{"formula": "CH3NC(CH2)NCH* → CH3NCCH2* + HCN* on Ru(10-11)", "xc": "rev-vdW-DF2", "remark": "not checked against measurements", "ΔrE for separately adsorbed species [eV]": -0.98}